DFT results

DFT-r2SCAN run on Ca3O(CO4) [I4/mcm, no. 140] finished: ΔHf = -2.7 eV per atom
r²SCAN+rVV10 run on GeSbAsTe5 [Pnma, no. 62] finished: ΔHf = 0.0 eV per atom
r²SCAN+rVV10 run on SrZn4Se5 [P213] finished: ΔHf = -1.1 eV per atom
r²SCANh run on Bi3AlO6 [P1, no. 1] finished: ΔHf = -1.7 eV per atom